Calculated properties

r²SCAN-L gives TaIrRhIn (I-4m2) a mean atomic volume of 16.4 A^3/atom.
r²SCAN predicts that Li<sub>3</sub>TaS<sub>4</sub> (P-43m) has a harmonic mean of the directional hole effective masses of 2.031 m_e.
LDA predicts that W<sub>2</sub>S (P4/nmm) (using the Nb<sub>2</sub>S cell parameters) has a calculated band gap of 0.00 eV.
r²SCAN predicts that Al<sub>2</sub>PSb (Pmc2<sub>1</sub>) has a calculated band gap of 1.19 eV.
PBEsol gives RbKNa<sub>2</sub>Se<sub>2</sub> (P4mm) an elastic stiffness c33 of 34.02 GPa, an elastic stiffness c44 of 10.20 GPa, a Voigt-Reuss-Hill Poisson ratio ν<sub>VRH</sub> of 0.275, an aggregate compressional wave velocity V<sub>P</sub> of 3.444 km/s, a transverse elastic wave velocity in the polycrystal of 1.919 km/s and a Debye temperature Θ<sub>D</sub> from the average sound velocity of 205.8 K.
r²SCAN gives CsRbK4Te2H2 (I4/mmm) (remark: without LO-TO splitting) an ω<sub>max</sub>(Γ) of 881 1/cm.
r²SCAN predicts that CaNiZnAl<sub>2</sub> (I4mm) (using the SrNiZnAl<sub>2</sub> cell parameters) has a density of states N(E) averaged over approximately E<sub>F</sub> ± 0.2 eV of 0.560 states/eV per atom.
PBEsol gives CrMn2Ni (P4/mmm) (+1.5% uniaxial strain along [100]) (remark: doubtful) a net magnetization of 1.05 μB per atom.
PBEsol predicts that PbB<sub>2</sub>Se<sub>4</sub> (I422) has a min. optical phonon freq. at Γ (imag. as negative) of 25.04 1/cm, an average κ<sub>L</sub> at 300 K of 2.869 W m-1 K-1, a phonon thermal conductivity perpendicular to the c-axis at 300 K of 0.992 W m-1 K-1, a c-axis component of the lattice thermal conductivity tensor at 300 K of 6.623 W m-1 K-1 and an isotopically pure lattice thermal conductivity κ<sub>pure</sub> at 300 K, averaged over x, y and z of 3.075 W m-1 K-1.
PBEsol gives InGaSe<sub>2</sub> (Cc) an enthalpy of formation of -0.43 eV/atom.
r²SCAN predicts that HgZnSe<sub>2</sub> (P-4m2) has a m<sub>e</sub>* of 0.04 m_e.
PET-OMat-S (machine-learned potential) gives MgSc3Mn2 (P4/mmm) (on the lattice of MgSc3Ru2) (remark: without LO-TO splitting) an ω<sub>max</sub>(Γ) of 248 1/cm.